Ge5 Si5 Sn6 in P3m1, trigonal, (0001) in-plane biaxial strain of +1% | GFN1-xTB (tight binding) | energy relative to the unstrained structure 1.702 meV per atom | average in-plane stress (σxx + σyy)/2 (tensile > 0) 1.056 GPa
Ba6MgPbO2 in Fm-3m, +1% biaxial strain in the (001) plane | PET-MAD-S 1.6 (machine-learned potential) | energy relative to the unstrained structure 1.347 meV per atom | average in-plane stress (σxx + σyy)/2 (tensile > 0) 0.652 GPa